{"compound": "SbTeBr", "space_group": "Pnma", "method": "r²SCAN+rVV10", "net magnetization [μB/atom]": 0.00}
{"compound": "Fe4NaSb12", "space_group": "P1", "method": "r²SCAN", "remark": "the magnetic order is undecided", "net magnetization [μB/atom]": 0.06}
{"compound": "Ta2BaSe4", "space_group": "Pmm2", "method": "r²SCAN+rVV10", "net magnetization [μB/atom]": 0.00}
{"compound": "Be2CON2", "space_group": "Pnma", "method": "r²SCAN+rVV10", "net magnetization [μB/atom]": 0.00}
{"compound": "In2CuGeO6", "space_group": "C2/c", "method": "r²SCAN+rVV10", "net magnetization [μB/atom]": 0.00}
{"compound": "La2CrO6", "space_group": "P-1", "method": "r²SCAN", "net magnetization [μB/atom]": 0.00}
{"compound": "AlFe4Mo4Si3", "space_group": "Pm", "method": "r²SCAN", "net magnetization [μB/atom]": 0.00}
{"compound": "Mg2Ge2O6", "space_group": "Pmma", "method": "r²SCAN", "net magnetization [μB/atom]": 0.00}
{"compound": "V3CrO8", "space_group": "P-1", "method": "r²SCAN+U", "net magnetization [μB/atom]": 0.42}
{"compound": "Co6ZnAl", "space_group": "P4/mmm", "method": "r²SCAN", "net magnetization [μB/atom]": 1.28}
{"compound": "Ti4La5N10", "space_group": "I4/mmm", "method": "r²SCAN", "net magnetization [μB/atom]": 0.00}
{"compound": "Ag2Ba2Te3", "space_group": "R-3m", "method": "r²SCAN", "net magnetization [μB/atom]": 0.00}